Computed values

Q: What does CCSD(T)//ωB97X-D3(BJ) give for the gas-phase dissociative ionization e⁻ + MgCpCl → MgCp⁺ + Cl + 2 e⁻ (remark: not checked against measurements)?
A: The thermochemical threshold energy at 0 K is 11.45 eV.

Q: What does rev-vdW-DF2 give for IrCl(CO)3 adsorbed on Si-terminated IrSi(011) (axes b < a < c) precovered with 10.2 H per nm² (1.57 nm² cell) (remark: the layer rearranges into a higher form than its reference, and a lower one may exist)?
A: The shortest bond from adsorbate Ir to surface Si is 2.31 Å, the shortest bond from adsorbate Ir to surface Ir is 2.86 Å, the shortest bond from adsorbate C to surface Ir is 1.96 Å, the shortest bond from adsorbate Cl to surface Si is 2.19 Å, the longest Ir-C bond length within the adsorbate is 2.22 Å and the longest C-O bond length within the adsorbate is 1.18 Å.